Computed values

Q: What does ωB97X-D3(BJ) give for the pre-reactive complex for gas-phase ligand exchange between WF$_{6}$ and Al(C$_{2}$H$_{5}$)$_{3}$ to form W(C$_{2}$H$_{5}$)F$_{5}$ and Al(C$_{2}$H$_{5}$)$_{2}$F (S = 0)?
A: The W-F internuclear distance for the bond broken in going from reactants to products is 1.87 Å, the Mayer bond order for the tungsten–fluorine bond that undergoes cleavage in the reaction is 0.91, the Al-C internuclear distance for the bond broken in going from reactants to products is 1.97 Å, the Mayer bond order for the aluminum–carbon bond that undergoes cleavage in the reaction is 1.03, the r(W–C) for the bond made in the reaction is 4.28 Å and the MBO(W–C) for the bond formed during the reaction is 0.00.

Task: estimate the ωB97X-D3(BJ) result for gaseous WF6 (name: tungsten hexafluoride).
Answer: tungsten–fluorine distance (centre to ligand) 1.835 Å, smallest F–W–F bond angle 90 degrees and largest ∠F–W–F 180 degrees

Task: estimate the ωB97X-D3(BJ) result for the gas-phase reaction WF6 + SiCl(OSiH3)3 → WClF5 + SiF(OSiH3)3 (second reactant: a molecular model of a chloride; surface modeled: silica).
Answer: W–F bond distance (reacting bond, first reactant) 1.84 Å, W–F Mayer bond order in the first reactant (reacting bond) 1.09, Hirshfeld stockholder charge of the first reactant's tungsten atom 0.99 e, R_Si–Cl (reacting bond in reactant 2) 2.06 Å, Mayer bond order (MBO) of the reactive Si–Cl bond in the second reactant 1.12 and partial atomic charge (Hirshfeld) on the reacting silicon of the second reactant 0.57 e

Q: What does ωB97X-D3(BJ) give for the gas-phase protolysis WF6 + HCl → WClF5 + HF?
A: The W–F bond distance (reacting bond, first reactant) is 1.84 Å, the W–F Mayer bond order in the first reactant (reacting bond) is 1.09, the Hirshfeld stockholder charge of the first reactant's tungsten atom is 0.99 e, the R_H–Cl (reacting bond in reactant 2) is 1.28 Å and the Mayer bond order (MBO) of the reactive H–Cl bond in the second reactant is 0.99.